Calculations on the (112) surface of Li2Ti3Pd2CuIn3 (space group I-4m2) with r2SCAN yield an electron work function of 3.27 eV. Calculations on the (101) surface plane of In1 Rh2 Sc1 (space group #123) with r2SCAN yield an electron work function of 4.08 eV.